Task: estimate the LDA result for a 4-layer stack of WSe2 in AbA BcB CaC AbA stacking (sites lettered from the bottom, anions in capitals, in an applied vertical field D/ε0, positive upward, atoms held fixed) (remark: not checked against measurements).
Answer: perpendicular electronic 2D polarizability α2D/ε_0 (slope of potential step vs. external field) 22.50 angstrom

Task: estimate the r²SCAN+rVV10 result for a van der Waals bilayer of WSSe in AbA BcB registry with the S sides of its two S-W-Se layers facing each other (planes listed from the bottom, A/B/C for anions, vertical displacement field given as D/ε0, positive values point upward, atomic coordinates frozen) (remark: not checked against measurements).
Answer: perpendicular electronic 2D polarizability α2D/ε_0 (slope of potential step vs. external field) 10.65 angstrom

Task: estimate the r²SCAN+rVV10 result for antiparallel bilayer SnSe2 with AbC AcB stacking (planes listed from the bottom, A/B/C for anions, vertical displacement field given as D/ε0, positive values point upward, atomic coordinates frozen) (remark: not checked against measurements).
Answer: perpendicular electronic 2D polarizability α2D/ε_0 (slope of potential step vs. external field) 10.64 angstrom